First-principles data

a free-standing (001) film of 6 cation layers cut from monoclinic (P21/c) Hf0.5Zr0.5O2 (Hf and Zr in alternate planes, in-plane lattice relaxed, with areas as cut, bare) was studied in one-shot HSE06 on r2SCAN+rVV10 orbitals and geometries (remark: not checked against measurements; the film left that phase as it relaxed, and what it became depends on the search; the k-mesh can miss a band edge), where its ionisation energy (mean of both faces) equals 9.11 eV, its electron affinity (mean of both faces) equals 3.02 eV and its theoretical band gap (counting any surface states) equals 6.09 eV.
a freestanding ZrO2 membrane with (111) faces and 3 cation layers, derived from the cubic Fm-3m polymorph (clean surface, symmetry-constrained) was studied in r2SCAN+rVV10 (remark: the same calculation in HSE06 missed its lab check; keeps its phase only while its symmetry is held; the k-mesh can miss a band edge), where its ionisation energy (from the bulk band edge, mean of both faces) equals 7.14 eV.
a free-standing HfO2 slab (parent phase: polar orthorhombic Pca21, orientation: (111), cation layers: 5) (polar axis: c, surface substitution: one O by 2 F, substitutions per face: 1, cell area: 45 Å²) was studied in one-shot HSE06 on r2SCAN+rVV10 orbitals and geometries (remark: this method missed its lab check; the k-mesh can miss a band edge), where its ionisation energy (from the bulk band edge, polarization's positive face) equals 7.56 eV and its ionisation energy (from the bulk band edge, polarization's negative face) equals 9.90 eV.